With DD-PBE0 + transition-state theory with r2SCAN prefactors, we obtain for H at an interstitial site in a-InGaZnO₄ (168-atom sample no. 2) (remark: a learned potential made the glass; the activation energy is too high, to judge by measurements) an Arrhenius E_a of defect diffusivity D, charge +1, 100–400 °C of 1.09 eV and a lg(D_0 / cm² s⁻¹), charge state +1, Arrhenius fit over 100–400 °C of -1.8.
Calculations on O interstitial in 4:1:1 (In:Ga:Zn) amorphous In-Ga-Zn oxide (at a site where it rests at charge 0 as a peroxide ion, with O bonded to In at 2.12 Å, In at 2.29 Å, and O bonded to Ga at 2.07 Å, In at 2.17 Å, In at 2.49 Å, Fermi level at the conduction band minimum, against ½O2) with HISS (remark: a learned potential made the glass; not checked against measurements, and a related check on crystals missed; a single hole may be bound too weakly; one site in one model) yield a formation energy of the defect in the -1 charge state of -0.43 eV.
With CCSD(T)//PBE0-D3(BJ), we obtain for the gas-phase reaction WO2HI → WO2 + HI (remark: not checked against measurements) an enthalpy of reaction at 298 K of 352.5 kJ mol⁻¹.
Calculations on the (C_{O}–Hᵢ) defect complex in α-aluminium oxide (charge 0, C1 symmetry, atom: the defect's H, with 1 C and 1 Al as neighbours) with DFT-r2SCAN yield a largest principal self-force constant with all other atoms frozen of 34.3 eV/Å², an on-site force constant along the intermediate principal axis (all other atoms fixed) of 5.00 eV/Å², a minimum principal value of the onsite force-constant tensor Φ_ii (all other atoms clamped) of 1.02 eV/Å² and a H − D isotopic difference in harmonic zero-point vibrational energy (ZPVE) of 83 meV.
Calculations on the reaction RuH(PF3)4* → RuH(PF3)3* + PF3* on Ru/Si-terminated CsCl-type RuSi(110) with optB88-vdW//rev-vdW-DF2 (remark: this method puts whole depositions too far uphill) yield a reaction energy relative to isolated adsorbed species, without coadsorbate interactions of -2.19 eV.
With r2SCAN-D4/SMD//B3LYP-D4 with no outer waters, we obtain for the aqueous conversion of [FeCl3(H2O)3] (distorted octahedral, sextet) to [FeCl3(H2O)] (tetrahedral, sextet) (balanced by liquid water) (remark: not checked against measurements) a ΔG° at 25 °C of 6.2 kJ mol⁻¹.
Calculations on an inhibitor layer of thiophene (bound by thiophene → C4H4S*) on Mo(110) (clean surface) (1.54 nm² cell) with r2SCAN+rVV10 (remark: this method missed its lab check on layers' densities and losses) yield a mean reaction energy of the molecules added between 0 and 0.7 per nm² of -4.49 eV, a mean reaction energy of the molecules added between 0.7 and 1.3 per nm² of -4.52 eV and a mean reaction energy of the molecules added between 1.3 and 2 per nm² of -4.44 eV.
Calculations on a C atom (in CH3; bonded to 3 H, and to N of the surface) of reacted InMe3 (split into CH3In (on Ga and N), CH3 (on N) and CH3 (on Ga)) on clean GaN(101̄0) surface (coverage 1.01 per nm²) with PBEsol ΔSCF on r2SCAN+rVV10 geometries (remark: its lab check passed, but had no case like this; other products may be lower) yield a C 1s core-level binding energy (CLBE, from the surface's pre-adsorption vacuum level, aligned to one measured peak) of 290.69 eV.